DFT results

ωB97M-V/C-PCM//B3LYP-D4 run on HF2⁻ attack on Ge(SiH3)(OH)2–H (molecular model of SiGe) in water with rupture of the Ge–H bond, plus 3 explicit H2O, etchant conc. 1 M, proceeding associatively (remark: this method missed its lab check; the change with temperature is unreliable; ωB97M-V's barriers for Ge and SiGe are far above those from measured etch rates) finished: lg(k/s⁻¹) per bond from Eyring theory at 80 °C and c(etchant) = 1 mol/L = -4.2
r2SCAN-D4/SMD//B3LYP-D4 run on the aqueous cleavage of the Ga-O bond of Ga(OH)2(H2O)-OGa(OH)2(H2O) (a cluster model of Ga2O3) by H2PO4⁻, 3 further explicit waters, etchant at 1 mol/L, a path on which the metal first binds the new group (remark: this method missed its lab check; the change with temperature is unreliable; the metal has fewer neighbors than in many solids, so may react far more easily than its film; the metal may hold too few waters; ωB97M-V's barriers on metals are below measured ones; forms with a further bridge, which can be much lower, were left out) finished: lg(k/s⁻¹) per bond from Eyring theory at 80 °C and c(etchant) = 1 mol/L = 8.7, lg(k/s⁻¹) per bond from Eyring theory at 160 °C and c(etchant) = 1 mol/L = 9.5